r2SCAN meta-GGA run on (11-20)-oriented GeSi3 surface (R3m), 3.9 Å film, hydrogen-capped finished: distance between the film's outermost nuclei other than H = 1.938 Å, shortest distance between two atoms other than H = 2.340 Å
r2SCAN meta-GGA run on MnTiO3-II, neutral vacant Ti site (VTi), 40-atom cell finished: net spin moment of the cell = 2 μB, largest spin moment on one atom = 4.424 μB
HSE06 hybrid DFT run on (11-20)-oriented Cd2STe surface (P3m1), 4.3 Å film finished: computed band gap = 3.21 eV
DFT (PBE) run on TaVO5 (Pmn21), (100) surface, 5.6 Å film finished: mean distance to the nearest neighbour = 1.763 Å, distance between the film's outermost nuclei = 4.949 Å, shortest distance between two atoms = 1.604 Å
SevenNet-l3i5 (machine-learned potential) run on Al3VO6 (R-3) finished: shear modulus (Hill average) = 103.9 GPa, Young's modulus (Hill average) = 269.9 GPa, elastic constant C11 = 383.3 GPa, elastic constant C12 = 174.4 GPa, elastic constant C13 = 132.3 GPa, elastic constant C33 = 374.9 GPa
MACE-MPA-0 (machine-learned potential) run on InAl2Sb3 (P3m1), neutral In antisite on the Al site (InAl) (site 2 of 2), 24-atom cell, from the pure elements finished: defect formation energy = 0.11 eV
mBJ run on ZnO (Imm2), N on the O site (NO), under -4.5% of biaxial strain in the (110) plane, 12.5% N finished: largest spin moment on one atom = 0.495 μB
DFT (PBEsol) run on ScYO3 (C2/m) finished: volume = 13.3 Å³ per atom
PET-MAD-S 1.6 (machine-learned potential) run on (110)-oriented AlSb surface (F-43m), 13.1 Å film finished: surface energy = 0.66 J/m²
DFT-LDA run on Fe3Co, thin (010)-oriented layer, about 8 Å thick ({110} on the underlying cubic axes), with Mn for the outermost Co finished: density of states within about 0.2 eV of the Fermi level = 1.120 states/eV per atom, spin polarisation near the Fermi level = -10.16 %, largest spin moment on one atom = 3.267 μB
DFT (PBE) run on Nb2C (P-3m1), S on the C site (SC), 16.7% S finished: density of states within about 0.4 eV of the Fermi level = 0.482 states/eV per atom
DFT (PBE) run on (010)-oriented GeSi4C surface (Cm), 7.2 Å film finished: electron affinity = 4.80 eV
PET-OMat-S+D3(BJ) (machine-learned potential) run on WSTe (P6_3mc), 2D form, 2 layers finished: cleavage energy = 0.65 J/m²
SCAN run on Si3Ge3N8 (Pm) (remark: doubtful: it includes the strain energy of another functional's geometry) finished: energy of mixing from Ge3N4 and Si3N4 in the P63/m structure = 14.98 meV/atom
r2SCAN meta-GGA run on (11-20)-oriented wurtzite MgTe surface, 6.8 Å film finished: electron affinity = 2.85 eV
DFT (PBEsol) run on (100)-oriented SnGeO4 surface (Cmmm), 12.9 Å film finished: electron affinity = 7.17 eV